{"formula": "SrPt₂Zn₃", "sg": "P6/mmm", "xc": "DFT-r2SCAN", "enthalpy of formation [eV per atom]": -0.67}
{"formula": "FrMnF6", "sg": "Pbca", "xc": "r2SCAN+U", "enthalpy of formation [eV per atom]": -2.39}